First-principles data

* an O vacancy with added 2 H near the interface of amorphous HfO2 on amorphous InGa3Zn2O8, 1.4 Å into the amorphous InGa3Zn2O8 from interface 1: HSE (remark: one site in one model; a metastable level; the glass itself may hold the carrier; the passivant doesn't stay bonded at the defect; includes a wider rearrangement of the stack; this method missed its lab check) thermodynamic transition level ε(+3/+2) relative to the valence band maximum of amorphous InGa₃Zn₂O₈ 0.98 eV, thermodynamic transition level ε(+1/0) relative to the valence band maximum of amorphous InGa₃Zn₂O₈ 2.39 eV
* missing O atom with 2 H atoms added, near the boundary of amorphous Al₂O₃ on amorphous InGa₃Zn₂O₈, 0.4 Å from interface 2 on the amorphous Al₂O₃ side: TASK (remark: one site in one model; includes a wider rearrangement of the stack; the same calculation in HSE06 missed its lab check) thermodynamic transition level ε(+2/0) relative to the valence band maximum of amorphous InGa₃Zn₂O₈ 2.54 eV